DFT results

DFT-r2SCAN run on IrCuBa2O6 in #87, (110) slab, slab: large finished: adsorption energy of H2O calculated with the r²SCAN functional = -1.02 eV
r²SCAN+rVV10 run on Be2ZnTe3 in #9 finished: E_form = -0.48 eV per atom
G0W0 from r²SCAN (with r²SCAN's spin-orbit coupling added) run on InYTe3 in #40 finished: calculated smallest direct gap from G0W0 with spin-orbit coupling = 1.69 eV, lowest direct bandgap relative to the fundamental bandgap (one-shot GW with spin-orbit interaction) = 0.09 eV
DFT-r2SCAN run on Nb4CuSr23O32 in #8 finished: elastic shear modulus = 51 GPa, E-modulus = 129 GPa
r²SCAN+rVV10 run on MoW11O36 in #1 finished: atomic volume = 12.7 Å^3/atom
DFT-r2SCAN run on VMoO2 in R-3m finished: ρ = 7.47 g/cm^3, ΔE vs. competing phases = 544 meV/atom, cohesive energy (E_coh) = 5.51 eV per atom, Fermi-level density of states = 0.17 per eV per atom
r²SCAN+rVV10 run on Rh3Te4 in C2/m, (20-1) surface finished: work function = 4.75 eV
DFT-r2SCAN run on Sc4ZnN3 in #194 finished: atomic volume = 13.6 Å^3/atom
r²SCAN+rVV10 run on Pb3O2Br2 in #12 finished: elastic shear modulus = 13 GPa, E-modulus = 34 GPa
RPBE run on ReW2Ti in #216, (110) slab finished: E_ads of CO (RPBE) = -2.18 eV
DFT-r2SCAN run on Fe5Sn7 in I4mm finished: bulk elastic modulus = 65 GPa
DFT-r2SCAN run on Al9Cu4Sc11 in #65 finished: elongation of the Wulff polyhedron = 1, flatness of the Wulff polyhedron = 1.085, percentage area of the main crystallographic form in the equilibrium habit = 19 %, average surface energy of the equilibrium crystal shape = 1.51 J m⁻², formation energy of a 5-nanometer particle = -0.245 eV per atom, Wulff shape sphericity Ψ = 0.96
DFT-r2SCAN run on Ga2TiO5 in Cmcm, (011) surface finished: ionization potential (IP) = 7.09 eV
the study of adsorption in HSE06 (starting from r²SCAN+rVV10's structures) run on VBaRbS4 in #11, (001) slab finished: energy of hydrogen adsorption with the Heyd–Scuseria–Ernzerhof (HSE06) functional = 0.22 eV
r²SCAN+rVV10 run on cubic RbGeI3 finished: ρ = 4.47 g/cm^3, ΔE vs. competing phases = 41 meV/atom, cohesive energy (E_coh) = 2.70 eV per atom
DFT-r2SCAN run on RhMn2Ti3 in #164, (21-32) slab finished: surface formation energy = 2.32 J m⁻²